Pd5PbP (P4/mmm) by MS2 => DOS near EF (about ±0.2 eV) 0.391 states/eV per atom
CdGeIn2O5 (P3m1) by LDA => V/N 12.8 Å^3/atom
BaCa2GaO4F (I4/mcm), on the lattice of BaSr2GaO4F by PBEsol (remark: doubtful) => harmonic average of the effective mass of holes over crystal directions 2.325 m_0
ScCu4Sn (F-43m) by RPA@r²SCAN => ΔHf -0.22 eV per atom
Al4Sb3Se (Cmmm) by SCAN (remark: doubtful: it includes the strain energy of another functional's geometry) => ΔHf -0.09 eV per atom
Zn6MnO8 (Fm-3m) by PBEsol+DMFT => maximum long-time d-shell magnetic moment in the paramagnetic phase 2.987 μ_B, maximum instantaneous local moment of a d shell 3.178 μ_B
In4AlP2Sb3 (Imm2) by B1WC => calculated band gap 0.63 eV
CsYCdCl6 (P312) by PET-OMAD-S (machine-learned potential) => ΔHf -1.90 eV per atom
Mn2CoAl3 (P4/mmm), biaxially strained by -3% in the (001) plane by r²SCAN-L => magnetic moment 0.79 Bohr magnetons per atom
Au2CoGeS4 (Pmn2_1), (001)-layered antiferromagnetic order by PBEsol => DOS near EF (about ±0.4 eV) 0.509 states/eV per atom, maximum local spin moment 1.617 μ_B, energy relative to the ferromagnetically initialized state -31.27 meV per Co atom
HgWO4 (Cmcm) by TASK (remark: doubtful) => harmonic average of the effective mass of holes over crystal directions 1.644 m_0
TiSnPtS6 (P-31c) by SCAN (remark: doubtful: it includes the strain energy of another functional's geometry) => ΔHf -0.77 eV per atom